Computed values

formula, case, method, remark, result
"Mo–CH3C(CH2)(CH3)N bond cleavage in adsorbed Mo(CH3C(CH2)(CH3)N) on Mo(111), with both fragments staying adsorbed", -, rev-vdW-DF2, this method missed its lab check, "E_TS − E_IS, with the adsorbed reactant as initial state 0.80 eV"
splitting of chemisorbed COOH into adsorbed CO2 and a hydrogen adatom on Al-terminated θ-CuAl2(001), -, rev-vdW-DF2, this method missed its lab check, "E_TS − E_IS, with the adsorbed reactant as initial state 0.84 eV"
the reaction CH2OH* → CH2* + OH* on Ni/Si-terminated NiSi(010) (axes b < a < c), -, rev-vdW-DF2, this method missed its lab check, "E_TS − E_IS, with the adsorbed reactant as initial state 0.48 eV"
the reaction CH3CH(CH3)NCH2* → CH3CH(CH3)NCH* + H* on Si-terminated CoSi2(111), -, optB88-vdW//rev-vdW-DF2, the same calculation in rev-vdW-DF2 missed its lab check, "E_TS − E_IS, with the adsorbed reactant as initial state 0.70 eV; TS energy vs. gas-phase reactant -0.80 eV"
surface reaction cyclo[CH(SiI2)CHCHCHCH](ads) → Cp(ads) + SiI2(ads) on Si-terminated TiSi(210) (b < c < a setting), -, optB88-vdW//rev-vdW-DF2, "the same calculation in rev-vdW-DF2 missed its lab check; close to its periodic image, so may depend on the cell's size; the saddle is mainly another motion than the bond's breaking; further bonds break past the saddle", "E_TS − E_IS, with the adsorbed reactant as initial state 0.12 eV"
*HCOO → *CO2 + *H on Ir(111) predosed with fluorine to 13.6 atoms nm⁻², 1.03 nm² of surface per periodic cell, rev-vdW-DF2, "this method missed its lab check on clean surfaces' barriers; the barrier may be too high, as the path starts above the reactants' lowest state; the saddle is mainly another motion than the bond's breaking", "E_TS − E_IS, with the adsorbed reactant as initial state 2.04 eV; activation energy of the reverse reaction from the separately adsorbed products 1.70 eV"
surface dissociation step H2(ad) → 2 H(ad) on rhodium(111) with a pre-existing oxygen coverage of 11.9 atoms per nm², 1.01 nm² of surface per periodic cell, optB88-vdW//rev-vdW-DF2, the same calculation in rev-vdW-DF2 missed its lab check on clean surfaces' barriers, "E_TS − E_IS, with the adsorbed reactant as initial state 0.25 eV; activation energy of the reverse reaction from the separately adsorbed products 0.31 eV; TS energy vs. gas-phase reactant 0.18 eV; ΔE_a,app (covered − clean), with gas-phase reference states 0.53 eV"
*CH3NH2 → *CH2NH2 + *H on the Al/Rh-terminated RhAl(110) facet, -, rev-vdW-DF2, this method missed its lab check, "E_TS − E_IS, with the adsorbed reactant as initial state 0.93 eV; TS energy vs. gas-phase reactant -0.14 eV"
*PH3 → *PH2 + *H on the Co/Si-terminated CoSi(100) facet, -, optB88-vdW//rev-vdW-DF2, the same calculation in rev-vdW-DF2 missed its lab check; the saddle is mainly another motion than the bond's breaking, "E_TS − E_IS, with the adsorbed reactant as initial state 0.88 eV; TS energy vs. gas-phase reactant -0.76 eV"
"loss of one H atom from adsorbed CH2CC to the surface, forming CHCC* and H*, on Si-terminated MoSi2(112) in the tetragonal phase", -, optB88-vdW//rev-vdW-DF2, the same calculation in rev-vdW-DF2 missed its lab check, "E_TS − E_IS, with the adsorbed reactant as initial state 0.97 eV"
the reaction Al(N(CH3)2)2* → Al(N(CH3)2)* + N(CH3)2* on Al/Sc-terminated Al3Sc(111), -, RPBE//rev-vdW-DF2, -, "E_TS − E_IS, with the adsorbed reactant as initial state 0.59 eV"
"loss of one I atom from adsorbed WI3 to the surface, forming WI2* and I*, on Si-terminated WSi2(112) in the tetragonal phase", -, optB88-vdW//rev-vdW-DF2, the same calculation in rev-vdW-DF2 missed its lab check, "E_TS − E_IS, with the adsorbed reactant as initial state 0.05 eV"
I abstraction from adsorbed cyclo[CH(SiI3)CHCHCHCH] giving adsorbed cyclo[CH(SiI2)CHCHCHCH] and adsorbed I on Si-terminated C54-TiSi2(111), -, optB88-vdW//rev-vdW-DF2, "the same calculation in rev-vdW-DF2 missed its lab check; the barrier may be too low, as DFT didn't follow the whole path", "E_TS − E_IS, with the adsorbed reactant as initial state 0.67 eV; TS energy vs. gas-phase reactant -0.46 eV"
reaction CH3C(CH2)CHC(CH3)CH2O* → dmpd* + O* on Ru(0001), "dmpd: 2,4-dimethylpentadienyl", optB88-vdW//rev-vdW-DF2, the same calculation in rev-vdW-DF2 missed its lab check, "E_TS − E_IS, with the adsorbed reactant as initial state 0.67 eV"
the reaction Mo(N(CH3)2)3(NH3)* → Mo(N(CH3)2)3* + NH3* on Mo/N-terminated β-Mo2N(001), -, rev-vdW-DF2, this method missed its lab check, "E_TS − E_IS, with the adsorbed reactant as initial state 0.73 eV"
BN* → B* + N* on Al-terminated γ-TiAl(110), -, RPBE//rev-vdW-DF2, -, "E_TS − E_IS, with the adsorbed reactant as initial state 0.92 eV"
formation of Al* and N(CH3)3* from Al(N(CH3)3)* over the Al-terminated (110) facet of Al3Ti, -, RPBE//rev-vdW-DF2, -, "E_TS − E_IS, with the adsorbed reactant as initial state 0.36 eV"
"SiHCl2(ads) → SiHCl(ads) + Cl(ads) on Si-terminated RhSi(011) (MnP type, axes b < a < c)", -, r2SCAN+rVV10//rev-vdW-DF2, the same calculation in rev-vdW-DF2 missed its lab check, "E_TS − E_IS, with the adsorbed reactant as initial state 0.06 eV"
*Al(CH2CHCH2)Cl2 → *Al(CH2CHCH2)Cl + *Cl on the Al/Ir-terminated IrAl(110) facet, -, rev-vdW-DF2, this method missed its lab check, "E_TS − E_IS, with the adsorbed reactant as initial state 0.24 eV; TS energy vs. gas-phase reactant -2.66 eV"
the reaction C2H2* → 2 CH* on N-terminated ε-TaN(10-11), -, r2SCAN+rVV10//rev-vdW-DF2, the same calculation in rev-vdW-DF2 missed its lab check; a much lower path may exist, "E_TS − E_IS, with the adsorbed reactant as initial state 2.44 eV; TS energy vs. gas-phase reactant -1.53 eV"
the reaction cyclo[CH(SiH2)CHCHCHCH]* → (Cp)* + SiH2* on Si-terminated TaSi2(10-12), -, RPBE//rev-vdW-DF2, -, "E_TS − E_IS, with the adsorbed reactant as initial state 0.96 eV"
the reaction SiCl3CH3* → CH3* + SiCl3* on Si-terminated Mo3Si(110), -, r2SCAN+rVV10//rev-vdW-DF2, "the same calculation in rev-vdW-DF2 missed its lab check; only an estimate, as no saddle converged; further bonds break past the saddle", "E_TS − E_IS, with the adsorbed reactant as initial state 1.72 eV; TS energy vs. gas-phase reactant 1.20 eV"
CCO* → CO* + C* on W(110), -, RPBE//rev-vdW-DF2, -, "E_TS − E_IS, with the adsorbed reactant as initial state 0.62 eV"
the reaction TiCpN* → Ti(Cp)* + N* on N/Ti-terminated TiN(100), -, optB88-vdW//rev-vdW-DF2, the same calculation in rev-vdW-DF2 missed its lab check, "E_TS − E_IS, with the adsorbed reactant as initial state 3.01 eV"